First-principles data

1. trigonal Co2Pt (P-3m1), substitutional Cu on the Pt site, doped with 25% copper: SCAN N(E) within ~0.4 eV of E_F 0.833 states/eV per atom, spin polarisation near the Fermi level -60.46 %, M_tot per cell 15.36 Bohr magnetons, largest atomic spin magnetic moment 1.941 Bohr magnetons
2. monoclinic Sc6Zr2O (C2/m), (100) surface, slab thickness = 17.4 Å: r2SCAN meta-GGA surface energy 1.41 J/m2